{"compound": "Ga-Zn-O in the amorphous phase (Ga:Zn at. ratio 5:1)", "system": "O atom (bonded to 2 Ga and 1 Zn; 3.60 Å from the defect) at an O vacancy holding two H (charge +2; as one H on metal and a hydroxyl; the missing O was bonded to 3 Ga; nearest metals Ga at 1.6 Å, Ga at 2.6 Å, Ga at 3.0 Å, Ga at 3.3 Å and Ga at 3.3 Å)", "method": "HSE06 on r2SCAN geometries", "remark": "such values missed their lab check; a learned potential made the glass; the sign means little, as η is near 1", "¹⁷O QCC (C_Q) [MHz]": 4.55}
{"compound": "amorphous In-Ga-Zn oxide (In:Ga:Zn = 10:1:1)", "system": "O atom (bonded to 3 In; 3.13 Å from the defect) at an O vacancy with one H 3.3 Å away (charge -1; as H on metal; the missing O was bonded to 2 Ga and 1 Zn; the metals nearest to the vacant site are Ga at 1.6 Å, In at 2.0 Å, Ga at 2.2 Å, Zn at 3.3 Å and In at 3.7 Å)", "method": "HSE06 on r2SCAN geometries", "remark": "such values missed their lab check; a learned potential made the glass; it may ionize in a larger cell; metals trap two of the electrons, and in HSE06 such forms are almost never as stable as charge +1; includes a lasting rearrangement of the glass", "¹⁷O QCC (C_Q) [MHz]": 5.63}
{"compound": "In-Zn-O in the amorphous phase (In:Zn at. ratio 1:1)", "system": "O atom (bonded to 4 Zn; 3.46 Å from the defect) at interstitial H (charge -1; as a hydroxyl; nearest metals Zn at 2.4 Å, Zn at 2.5 Å, Zn at 2.8 Å, Zn at 2.8 Å and Zn at 2.8 Å)", "method": "LAK on r2SCAN geometries", "remark": "such values missed their lab check; a learned potential made the glass; it may ionize in a larger cell; metals trap two of the electrons, and in HSE06 such forms are almost never as stable as charge +1", "¹⁷O QCC (C_Q) [MHz]": 2.04}
{"compound": "In-Zn-O in the amorphous phase (In:Zn at. ratio 2:1)", "system": "O atom (bonded to 3 In; 2.11 Å from the defect) at interstitial H (charge -1; as a hydroxyl; nearest metals Zn at 2.4 Å, Zn at 2.7 Å, Zn at 2.7 Å, In at 2.8 Å and In at 2.9 Å)", "method": "HSE06 on r2SCAN geometries", "remark": "such values missed their lab check; a learned potential made the glass; it may ionize in a larger cell; metals trap two of the electrons, and in HSE06 such forms are almost never as stable as charge +1; includes a lasting rearrangement of the glass", "¹⁷O QCC (C_Q) [MHz]": 5.04}